r2SCAN with semicore states gives an In atom (bonded to 6 O at 2.12 to 2.36 Å) (the lower in coupling of 2 such) in amorphous In-Ga oxide (In:Ga = 2:1) (defect-free, quenched sample 3) (remark: such values missed their lab check, which had only other elements; a learned potential made the glass; the sign means little, as η is near 1) a ¹¹⁵In NQCC (C_Q) of -199 MHz.